Simulation summary

When substitutional Cl (site 1 of 2) in graphite (carbon) [P6₃/mmc] (1/48 substitution) is calculated with rVV10 (remark: doubtful: the cell's symmetry or starting geometry may have kept it from a lower structure), the substitutional energy is 9.9 eV.
We ran DFT-r2SCAN on a neutral Zr self-interstitial in hexagonal Zr₅In₃ [P6₃/mcm] (Zr-rich case, periodic cell with 32 atoms) and found that its E_form is 1.4 eV.
When tetragonal MoNi₈ [I4/mmm] is calculated with DFT-HSE06, the electronic DOS in a window of about ±0.2 eV centered on the Fermi energy is 0.583 states/eV per atom.
We ran r2SCAN+rVV10 on orthorhombic Mg₂Cd₃Se₂Te₃ [Imm2] (remark: doubtful: it includes the strain energy of another functional's geometry) and found that its heat of formation is -0.8 eV per atom.
When In2TiO5 [Cmcm] is calculated with HSEsol, the theoretical width of the largest electronic gap close to EF is 4.106 eV and the theoretical occupied-unoccupied gap is 4.106 eV.
When orthorhombic Y₂Ni₂Ga [Immm] is calculated with r2SCAN+rVV10, the atomic volume is 18 Å³ per atom.
When a slab model of the (101̄0) surface of Cs₂LaAgI₆ (~7 Å thick) is calculated with PBEsol+D3(BJ), the conduction band minimum below the vacuum level is 2.5 eV.
We ran DFT (LDA) on a (100) slab of monoclinic Mo₂As₃ [P2₁/m] (12.0 Å slab) (remark: doubtful: it includes the strain energy of another functional's geometry) and found that its γ_surf is 1.1 J/m2.
When a (001) slab of tetragonal LiUN₂ [I4₁/amd] (11.0 Å slab) is calculated with DFT-PBEsol, the work function φ is 1.8 eV.
We ran DFT-HSE06 on monoclinic CoCuAl [P2₁/m] and found that its electronic DOS in a window of about ±0.2 eV centered on the Fermi energy is 0.231 states/eV per atom, its degree of spin polarisation around EF is -25.91 % and its maximum site-projected spin moment is 1.900 μB.
We ran r2SCAN+rVV10 on triclinic BiSb₃P₄S₄ [P1] and found that its electron effective mass m* is 0.32 m0.
When orthorhombic Ti₃AuN [Cmcm] is calculated with DFT-r2SCAN, the electronic DOS in a window of about ±0.4 eV centered on the Fermi energy is 0.704 states/eV per atom.
When rhombohedral Ta₇Mo [R3̄m] is calculated with DFT-r2SCAN, the electronic DOS in a window of about ±0.4 eV centered on the Fermi energy is 1.071 states/eV per atom.
When a (100) slab of tetragonal CeNiSb₂ [P4/nmm] (13.0 Å slab) is calculated with DFT-HSE06, the theoretical VBM–CBM gap is 0.0 eV.
We ran DFT-PBEsol on a (100) slab of tetragonal Fe₅Co₃ [I4/mmm] (7.9 Å slab) and found that its magnetic moment is 2.3 μB per atom.
We ran DFT-r2SCAN on rhombohedral HfTa₂Nb₂C₅ [R3̄m] and found that its a is 3.187 Å and its lattice parameter c is 38.93 Å.
We ran DFT-r2SCAN on neutral antisite Sn on the Pd sublattice in monoclinic PdAu₂Sn₂ [C2/c] (30 atoms per supercell, pure elements as reference) and found that its E_form is 1.3 eV.
We ran r2SCAN+D3(BJ) on rhombohedral Ba₃SiS₄O [R3m] and found that its heat of formation is -2.2 eV per atom.
When a neutral Sc vacancy in trigonal YScPd [P31m] (27-atom host supercell) is calculated with DFT-r2SCAN, the electronic DOS in a window of about ±0.4 eV centered on the Fermi energy is 1.017 states/eV per atom.
When a Te atom occupying a Se lattice site in tetragonal bismuth oxyselenide [I4/mmm] (12.5% Te-doped) is calculated with HISS+SOC, the theoretical width of the largest electronic gap close to EF is 0.800 eV and the theoretical occupied-unoccupied gap is 0.800 eV.
We ran AM05 on a Cd atom occupying an Au lattice site in tetragonal KAuC₂ [P4/mmm] (1/8 substitution) (remark: doubtful: it includes the strain energy of another functional's geometry) and found that its substitutional energy is 1.5 eV.
When As substituting for S in zinc-blende CdS [F-43m] (1 in 16) is calculated with DFT (LDA), the substitutional energy is 2.8 eV.
We ran DFT-PBEsol on CsCoF3 [P63/mmc] and found that its electronic DOS in a window of about ±0.2 eV centered on the Fermi energy is 1.103 states/eV per atom, its degree of spin polarisation around EF is -100 % and its maximum site-projected spin moment is 2.584 μB.
When a neutral Ag self-interstitial in trigonal ZrAgAl [P31m] (27 atoms per supercell, pure elements as reference) is calculated with DFT-HSE06 (remark: doubtful: it includes the strain energy of another functional's geometry), the E_form is 2.3 eV.